Calculations on TiSi3C4 (P3m1) with PBEsol yield a me* of 0.44 m_e.

With PBEsol, we obtain for Ga2Al4P3Sb3 (Pm) a me* of 0.16 m_e.

With PBEsol+D3, we obtain for AlGa5P3As3 (Cm) a me* of 0.11 m_e.

Calculations on Cd3ZnS4 (Cm) with r2SCAN yield a me* of 0.17 m_e.

Calculations on ScAl3Ga4O12 (R3) with PBEsol yield a me* of 0.34 m_e.

With mBJ, we obtain for K6BiSbS8 (Cm) a me* of 2.01 m_e.

With PBEsol, we obtain for ordered CuBr0.75Cl0.25 (P-43m) a me* of 0.14 m_e.

Calculations on B2PN (Cm) with r2SCAN yield a me* of 0.39 m_e.

Calculations on BeCd4Se2Te3 (Cm) with PBEsol yield a me* of 0.08 m_e.

With PBE+D3(BJ), we obtain for Li2GaInO4 (C2221) a me* of 0.38 m_e.

With revPBE, we obtain for a sheet of GaS (P-6m2) (1 layer) a me* of 0.52 m_e.

With LAK, we obtain for InGa2AlO6 (Cm) a me* of 0.28 m_e.

With optB88-vdW, we obtain for SrZnOS (Cmcm) a me* of 0.25 m_e.

With optB86b-vdW, we obtain for a sheet of WMoS3Se (Pm) (3 layers) (remark: doubtful) a me* of 0.52 m_e.

With rVV10, we obtain for a sheet of Sn2PtS3Se3 (Cm) (2 layers) a me* of 1.14 m_e.

With SCAN, we obtain for NaLiO8Cl2 (Amm2) (remark: doubtful: the cell isn't fully relaxed) a me* of 0.67 m_e.

With PBE, we obtain for CsKAgSbCl6 (F-43m) a me* of 0.35 m_e.

With LDA, we obtain for a sheet of ZrPI (P3m1) (2 layers) a me* of 0.55 m_e.

Calculations on Zr2GeSi3N8 (R-3m) with PBEsol yield a me* of 0.58 m_e.

With rSCAN, we obtain for ordered Ge0.5Si0.5O2 (C2) a me* of 0.61 m_e.

With PBEsol, we obtain for La3BiAl4O12 (Im-3m) a me* of 1.11 m_e.

With PBEsol, we obtain for calcite-type CdCO3 a me* of 0.58 m_e.

Calculations on Al3InP2As2 (Fmm2) with PBE+D4 yield a me* of 0.32 m_e.

Calculations on InGaSc2O6 (R3) with PBEsol yield a me* of 0.38 m_e.